Computed values

InGaZnO₄ (amorphous, low density, 5.24 g/cm³), O atom (bonded to 2 In and 1 Ga at 1.83 to 2.14 Å), pristine, quenched model 4 | r2SCAN with semicore states (remark: such values missed their lab check; a learned potential made the glass) | quadrupole coupling C_Q of ¹⁷O: 5.31 MHz